First-principles data

According to DFT (PBEsol), TaNbO4 [#65] has an electronic density of states near the Fermi level (within about 0.2 eV) of 0.469 states/eV per atom.

According to DFT (PBEsol), a sheet of TiSe2 has an electronic density of states near the Fermi level (within about 0.2 eV) of 0.310 states/eV per atom and an in-plane ⟨Y_2D⟩ of 61.42 N/m.

According to DFT (PBE), hexagonal close-packed Pt has an electronic density of states near the Fermi level (within about 0.2 eV) of 1.937 states/eV per atom and an average band velocity magnitude at E_F of 3.643 10⁵ m/s.

According to DFT (r2SCAN), LiMg [P-6m2] (on the lattice of LiCd) has an electronic density of states near the Fermi level (within about 0.2 eV) of 0.451 states/eV per atom and an average band velocity magnitude at E_F of 8.690 10⁵ m/s.